Calculated properties

Cl-for-O substitution in amorphous In-Zn oxide with 1 In to every 2 Zn, charge +1, as a chloride ion, with Cl bonded to Zn at 2.32 Å, Zn at 2.32 Å, Zn at 2.62 Å, In at 2.86 Å by DFT (r2SCAN) (remark: a learned potential made the glass) → ω_max of the defect (harmonic, host fixed) 258 cm^-1, Bader effective charge of that Cl -0.64 e